First-principles data

At the r2SCAN+rVV10 level, I-covered Ir(111) at a coverage of 1.3 I atoms/nm², starting from the clean surface (0.76 nm^2 surface supercell) (remark: from a provisional projection) shows a ⟨ICOHP⟩ of the I–Ir bonds of an fcc-site I adatom bonded to 3 Ir of -1.90 eV and a mean ICOBI bond order of the I–Ir bonds of an fcc-site I adatom bonded to 3 Ir of 0.33.